First-principles data

Task: estimate the DFT (r2SCAN) result for α-PbO2 in Pbcn (+3.6% shear strain between [001] and [100]).
Answer: lowest optical phonon frequency at Γ (imaginary shown as negative) 81.95 1/cm

Task: estimate the DFT (r2SCAN) result for AgInSe2 (silver indium selenide) in R-3m (-1.5% biaxial strain in the (11-20) plane).
Answer: lowest optical phonon frequency at Γ (imaginary shown as negative) 37.67 1/cm

Q: What does PET-OMat-S (machine-learned potential) give for Zr5Co in P4/mmm?
A: The lowest optical phonon frequency at Γ (imaginary shown as negative) is 50.52 1/cm.

Task: estimate the SevenNet-0 (machine-learned potential) result for InGaPSb in R3m.
Answer: lowest optical phonon frequency at Γ (imaginary shown as negative) 29.14 1/cm

Task: estimate the DFT (PBEsol) result for Mg2Pb3 in R-3m (+2.4% shear strain between [0001] and [11-20]).
Answer: lowest optical phonon frequency at Γ (imaginary shown as negative) 15.18 1/cm

Q: What does DFT (PBEsol) give for In2H2O2SeS in Pm?
A: The lowest optical phonon frequency at Γ (imaginary shown as negative) is 62.71 1/cm.

Task: estimate the DFT (PBEsol) result for ZnAl2SnN4 in I-4.
Answer: lowest optical phonon frequency at Γ (imaginary shown as negative) 167.1 1/cm, direction-averaged optical dielectric constant 5.806 and n_avg (long-wavelength limit, mean over directions) 2.410

Task: estimate the r²SCAN+D3(BJ) result for Cu2SnGeO6 in Pmm2 (remark: not the ground state).
Answer: lowest optical phonon frequency at Γ (imaginary shown as negative) -31.37 1/cm

Q: What does DFT (r2SCAN) give for KAgF2 in P63/mmc (-1.5% biaxial strain in the (11-20) plane)?
A: The lowest optical phonon frequency at Γ (imaginary shown as negative) is 30.92 1/cm, the direction-averaged optical dielectric constant is 2.563 and the n_avg (long-wavelength limit, mean over directions) is 1.601.

Task: estimate the SevenNet-0+D3(BJ) (machine-learned potential) result for In3GaSe3S in Cm (+1% uniaxial strain along [001]).
Answer: lowest optical phonon frequency at Γ (imaginary shown as negative) 31.17 1/cm

Q: What does DFT (PBEsol) give for Pb3Sn2SeTe4 in I4mm (at 3 GPa)?
A: The lowest optical phonon frequency at Γ (imaginary shown as negative) is 18.59 1/cm.

Task: estimate the DFT (r2SCAN) result for ScGe2 (scandium digermanide) in Cmcm (+3.6% uniaxial strain along [001]).
Answer: lowest optical phonon frequency at Γ (imaginary shown as negative) 81.07 1/cm

Q: What does DFT (r2SCAN) give for MnSnF6 in R-3 (remark: not the ground state)?
A: The lowest optical phonon frequency at Γ (imaginary shown as negative) is 102.6 1/cm.

Q: What does DFT-LDA give for CaAgSeBr in R-3m (on the lattice of CaAgSeI)?
A: The lowest optical phonon frequency at Γ (imaginary shown as negative) is 30.80 1/cm.

Q: What does rVV10 give for In2CF2 in P-3m1?
A: The lowest optical phonon frequency at Γ (imaginary shown as negative) is 100.4 1/cm.

Q: What does MACE-MPA-0 (machine-learned potential) give for Ba2Mg2As2O in I4/mmm?
A: The lowest optical phonon frequency at Γ (imaginary shown as negative) is 62.24 1/cm.

Q: What does MACE-MPA-0 (machine-learned potential) give for Mg2Hg2Se3Te in R3m (-2% biaxial strain in the (11-20) plane)?
A: The lowest optical phonon frequency at Γ (imaginary shown as negative) is 19.32 1/cm.

Q: What does GFN1-xTB (tight binding) give for B5P3AsSb in R3m?
A: The lowest optical phonon frequency at Γ (imaginary shown as negative) is 76.63 1/cm.

Q: What does hybrid DFT (HSE06) give for Ti2ZrNi in P4/mmm?
A: The lowest optical phonon frequency at Γ (imaginary shown as negative) is 118.0 1/cm.

Q: What does DFT-LDA give for AgCu2SbTe4 in I-42m?
A: The lowest optical phonon frequency at Γ (imaginary shown as negative) is 42.31 1/cm.

Q: What does PET-MAD-S 1.6 (machine-learned potential) give for Ge7C3 in Imm2?
A: The lowest optical phonon frequency at Γ (imaginary shown as negative) is 64.67 1/cm.

Task: estimate the DFT (r2SCAN) result for Ge2Sn4SiC in Amm2 (-1.6% uniaxial strain along [100]).
Answer: lowest optical phonon frequency at Γ (imaginary shown as negative) 47.19 1/cm

Q: What does hybrid DFT (HSE06) give for Ba2AgCuAs2 in P-6m2?
A: The lowest optical phonon frequency at Γ (imaginary shown as negative) is 67.92 1/cm.

Q: What does r²SCAN+rVV10 give for GeSb2S4 in R-3m?
A: The lowest optical phonon frequency at Γ (imaginary shown as negative) is -43.01 1/cm.